amorphous HfO2 on amorphous Al2O3, O vacancy (charge 0; 3.1 Å into the amorphous Al2O3 from the interface; nearest its centre are Al at 1.6 Å, Al at 1.6 Å and Al at 1.8 Å) in a stack; PBEsol on HSE06 geometries (remark: atoms' shifts narrowly missed their lab check; one small model of the interface); initial-state Al 2p core-level shift (CLS) in binding energy due to the defect for a single atom at 1.6 Å from its centre (lower in value of 2 inequivalent sites there): 0.04 eV; defect-induced initial-state Al 2p binding-energy shift for one atom 1.6 Å from the defect center (higher-valued of 2 site types at that distance): 0.20 eV; initial-state Al 2p XPS shift produced by the defect at a single atomic site 1.8 Å from its center: 0.20 eV; initial-state O 1s XPS shift produced by the defect at a single atomic site 2.3 Å from its center: 0.25 eV; defect-induced O 1s core-level binding energy shift (initial-state approximation, mean of 2 atoms at 2.5 Å from the defect centre, lower-valued of 2 groups there): 0.12 eV; defect-induced initial-state O 1s binding-energy shift for one atom 2.5 Å from the defect center (higher-valued of 2 site types at that distance): 0.23 eV